Calculated properties

LiO2 [#14] was studied in r2SCAN, where its K_0 equals 36 GPa.

Within r2SCAN, Cu2ZnSiSe2S2 [#5] is found to have a K_0 of 80 GPa.

Sc3CuO [Cmcm] was studied in r2SCAN, where its K_0 equals 107 GPa.

Fe2Si [#164] was studied in r2SCAN, where its K_0 equals 241 GPa.

Within r2SCAN+rVV10, SrCaAu2Bi2 [#164] is found to have a K_0 of 50 GPa.

Within r2SCAN, Cs2KCuF6 [#225] is found to have a K_0 of 41 GPa.

Ba3Sb2O6 [#2] was studied in r2SCAN, where its K_0 equals 45 GPa.

Within r2SCAN, ScAgSn [#186] is found to have a K_0 of 84 GPa.